First-principles data

| Crystal | Space group | System | Method | Theoretical lowest direct band-gap energy E_dir [eV] |
|---|---|---|---|---|
| tetragonal InScN2 | P4/mmm, no. 123 | ε = +3% along [001], all other strain components zero | DFT-PBEsol | 0.698 |
| InAl2SbAs2 | Imm2 | - | LDA+SOC | 0.180 |